Simulation summary

* Al3Ta (I4/mmm), D0₂₂ structure, compressive loading in the [110] direction, remaining stresses relaxed: DFT-r2SCAN lateral strain in the [001] direction at 12% axial compression 2.2 %